Computed values

| compound | symmetry | case | theory | remark | result |
|---|---|---|---|---|---|
| PtNi₂ intermetallic | - | (001) film, parent-cubic {110} orientation, with a thickness of about 12 Å | r²SCAN | - | electronic density of states near the Fermi level (within about 0.2 eV) 1.172 states/eV per atom; spin polarisation near the Fermi level -72.52 %; largest local spin magnetic moment μ_spin 1.074 μ_B |
| transjordanite (Ni₂P) | - | (101̄0) surface plane, slab thickness = 5.0 Å | r²SCAN | - | electronic density of states near the Fermi level (within about 0.2 eV) 0.509 states/eV per atom |
| molybdenum nickel phosphide (Mo₂Ni₃P) | P6₃/mmc | (101̄0) surface plane, slab thickness = 12.2 Å | PBEsol | - | electronic density of states near the Fermi level (within about 0.2 eV) 1.077 states/eV per atom |
| LiIrGa2 | - | (110) film, about 8 Å thick, with Mg for the outermost Li | PBEsol | - | electronic density of states near the Fermi level (within about 0.2 eV) 0.464 states/eV per atom |
| tungsten germanide (WGe₂) | I4/mmm | (001) surface plane, slab thickness = 8.2 Å | PBEsol | - | electronic density of states near the Fermi level (within about 0.2 eV) 0.646 states/eV per atom |
| RhNiAl₂ intermetallic | P4/mmm | (110) surface plane, slab thickness = 4.1 Å | r²SCAN | - | electronic density of states near the Fermi level (within about 0.2 eV) 0.528 states/eV per atom |
| Cu2Sb-type MnAlGe(100) slab | - | slab thickness = 5.8 Å | LDA | - | electronic density of states near the Fermi level (within about 0.2 eV) 0.797 states/eV per atom; spin polarisation near the Fermi level -23.89 %; largest local spin magnetic moment μ_spin 2.264 μ_B |
| GaAlAsBi | R3m | - | LDA | - | electronic density of states near the Fermi level (within about 0.2 eV) 0.089 states/eV per atom |
| Nb₂CN(112̄0) slab | R3̄m | slab thickness = 7.8 Å | PBE | - | electronic density of states near the Fermi level (within about 0.2 eV) 0.402 states/eV per atom |
| RuCuAl4 | R-3m | (11-20) surface, 6.2 Å film | r²SCAN | - | electronic density of states near the Fermi level (within about 0.2 eV) 0.607 states/eV per atom |
| tungsten iron boride (W₂FeB₂) | Immm | (100) surface plane, slab thickness = 7.9 Å | PBE | - | electronic density of states near the Fermi level (within about 0.2 eV) 0.563 states/eV per atom; spin polarisation near the Fermi level -14.16 %; largest local spin magnetic moment μ_spin 2.077 μ_B |
| tin lead silicide (Sn₂Pb₃Si₃) | P3m1 | - | PBEsol | doubtful | electronic density of states near the Fermi level (within about 0.2 eV) 0.328 states/eV per atom |
| NbN | - | (10-10) film, about 8 Å thick, with Hf for the outermost Nb | PBE | - | electronic density of states near the Fermi level (within about 0.2 eV) 0.404 states/eV per atom |
| hafnium sulfide (Hf₂S) | P6₃/mmc | (101̄0) surface plane, slab thickness = 5.9 Å | PBE | - | electronic density of states near the Fermi level (within about 0.2 eV) 1.237 states/eV per atom |
| strontium nitride (Sr₂N) | R3̄m | (112̄0) surface plane, slab thickness = 9.5 Å | PBEsol | - | electronic density of states near the Fermi level (within about 0.2 eV) 0.398 states/eV per atom |
| Ni | - | (10-10) film, thickness ~9 Å, Au replacing the outermost Ni atoms | PBE | - | electronic density of states near the Fermi level (within about 0.2 eV) 1.602 states/eV per atom; spin polarisation near the Fermi level -79.47 %; largest local spin magnetic moment μ_spin 0.672 μ_B |
| titanium vanadium germanide (TiVGe₂) | Imm2 | (100) surface plane, slab thickness = 9.5 Å | PBEsol | - | electronic density of states near the Fermi level (within about 0.2 eV) 0.776 states/eV per atom |
| rock-salt YAs | Fm-3m | (001) surface, 11.5 Å film | r²SCAN | - | electronic density of states near the Fermi level (within about 0.2 eV) 0.048 states/eV per atom |
| FeRu | P4/mmm | - | PBEsol | doubtful | electronic density of states near the Fermi level (within about 0.2 eV) 1.334 states/eV per atom; average electron speed at the Fermi level 4.470 10⁵ m/s |
| tantalum niobium silicide (TaNbSi) | P3m1 | (112̄0) surface plane, slab thickness = 5.0 Å | PBE | - | electronic density of states near the Fermi level (within about 0.2 eV) 0.884 states/eV per atom |
| SrZrAg₂Ga₂ intermetallic | Imm2 | (100) surface plane, slab thickness = 6.4 Å | r²SCAN | - | electronic density of states near the Fermi level (within about 0.2 eV) 0.737 states/eV per atom |
| AgCu₂Sn intermetallic | Pmn2₁ | (100) surface plane, slab thickness = 8.9 Å | PBEsol | - | electronic density of states near the Fermi level (within about 0.2 eV) 0.295 states/eV per atom |
| calcium silicide (CaSi) | - | (001) film, thickness ~8 Å, Y replacing the outermost Ca atoms | PBEsol | - | electronic density of states near the Fermi level (within about 0.2 eV) 0.484 states/eV per atom |
| bcc Au(001) slab | - | slab thickness = 8.3 Å | revPBE | - | electronic density of states near the Fermi level (within about 0.2 eV) 0.309 states/eV per atom |
| Hf3Sb | P63/mmc | - | PBEsol | - | electronic density of states near the Fermi level (within about 0.2 eV) 1.202 states/eV per atom |
| TaWMo₂ intermetallic | Fm3̄m | (110) surface plane, slab thickness = 4.5 Å | optB88-vdW | doubtful | electronic density of states near the Fermi level (within about 0.2 eV) 0.924 states/eV per atom |
| fluorite-type CoSi₂(111) slab | - | slab thickness = 15.4 Å | LDA | - | electronic density of states near the Fermi level (within about 0.2 eV) 0.469 states/eV per atom |
| tin silicide (SnSi₂) | I4/mmm | - | SCAN | - | electronic density of states near the Fermi level (within about 0.2 eV) 0.434 states/eV per atom; average electron speed at the Fermi level 13.17 10⁵ m/s |
| ThSi2-type BaGe₂(110) slab | - | slab thickness = 5.0 Å | PBEsol | - | electronic density of states near the Fermi level (within about 0.2 eV) 0.270 states/eV per atom |
| Ga₂CO(112̄0) slab | R3m | slab thickness = 4.9 Å | PBEsol | doubtful | electronic density of states near the Fermi level (within about 0.2 eV) 0.127 states/eV per atom |
| titanium niobium nitride (TiNbN₂) | P6̄m2 | (112̄0) surface plane, slab thickness = 5.8 Å | PBE | - | electronic density of states near the Fermi level (within about 0.2 eV) 0.627 states/eV per atom |
| CoSBr | Pmmn | - | PBE | - | electronic density of states near the Fermi level (within about 0.2 eV) 0.300 states/eV per atom |